hybrid DFT (HSE06) gives Co2Ta [Fd-3m, #227] (+0.75% equibiaxial strain in (001)) a DOS within ~0.2 eV of EF of 0.909 states/eV per atom, a spin polarization near EF of 6.61 % and a maximum spin magnetic moment on a single atom of 1.615 Bohr magnetons.